Computed values

Boltzmann equation in PET-OMat, on a structure that the potential relaxed and DFT didn't gives Ge2VO6 (P4_2/mnm, #136) (temperature: 300) an orientationally averaged κph at T = 300 K from the BTE with MLIP force constants of 21.35 W/(m K), a κL along the highest-κL direction (BTE, MLIP, 300 K) of 24.27 W/(m K), a lowest directional lattice thermal conductivity at 300 K from the Boltzmann transport equation with a machine-learning interatomic potential of 19.89 W/(m K), a max-to-min anisotropy ratio of the phonon thermal conductivity at 300 K from BTE calculations with a machine-learned force field of 1.22, a directionally averaged lattice thermal conductivity κL of the isotopically pure crystal at 300 K from the phonon BTE with an ML potential of 21.99 W/(m K) and a MLIP-BTE average phonon linewidth normalized by frequency at 300 K of 1.27 %.
r2SCAN, from the optical spectrum predicts that V3Hf4C3Cl7F (P3m1, #156) has a conduction-electron plasma energy of 1.57 eV.
r2SCAN+rVV10 gives Li2IrSi3 (P63/mmc) an E_form of -0.50 eV/atom.
r2SCAN meta-GGA predicts that Sc4As2Se3 (C2/m) (no spin) has a volume per atom of 22.7 Å^3/atom.
r2SCAN+rVV10 predicts that K2NaSb (potassium sodium antimonide) (F-43m, #216) has a G-modulus of 10 GPa and a Young's modulus of elasticity of 25 GPa.
r2SCAN+rVV10 gives Cs2Ge2O3 (I2_13, #199) a volume per atom of 22.2 Å^3/atom.
r2SCAN+U predicts that NiV2O5 (Cmcm) has a net magnetization of 0.00 μB per atom.
r2SCAN meta-GGA predicts that the (102) face of Hg2MoO4 (mercury molybdenum oxide) (P2_1/c, #14) has a specific surface energy of 0.18 J/m2.
r2SCAN+rVV10 gives Nb2SiTe4 (C2/c) (no spin) a mass per unit volume of 6.58 g/cc, a cohesive energy per atom of 4.62 eV/atom and a density of states at the Fermi level of 0.021 per eV per atom.
r2SCAN+rVV10 predicts that MgGa2Te4 (magnesium gallium telluride) (P-42m, #111) has a net magnetization of 0.00 μB per atom.
r2SCAN+rVV10 predicts that a (100)-oriented ordered Cs2Hg0.5Cd0.5Sn surface (P4_2/m, #84) has a specific surface energy of 0.32 J/m2.
Meep, on r2SCAN predicts that Fe5TiO8 (R-3m) has an extinction ratio of the wire grid at 193 nm of 29.5 dB and a wire grid polarizer transmission (193 nm) of 30 %.